Computed values

PBE gives SRO in Imma, #74 (remark: doubtful: it includes the strain energy of another functional's geometry) a formation energy from the elements of -1.80 eV/atom.
PBE gives the zirconium titanium tungsten carbide ZrTiWC in P-6m2, #187 a computed bandgap energy of 0.00 eV.